compound; symmetry; functional; bulk modulus [GPa]
Heusler Ni2MnSb; Fm-3m; DFT-r2SCAN; 149
TaMg5Cu3N6; No. 5; DFT-r2SCAN; 90
Fe3Y2Si6; No. 164; DFT-r2SCAN; 126
β-Sr2SiO4; P21/c; r2SCAN+rVV10; 95
Ni5Ca; No. 191; DFT-r2SCAN; 139
YNi4In; P63mc; DFT-r2SCAN; 145
CoBa2SbO6; No. 187; r2SCAN+U; 118
Tl2Cd4Hf6N3; No. 12; DFT (LDA); 132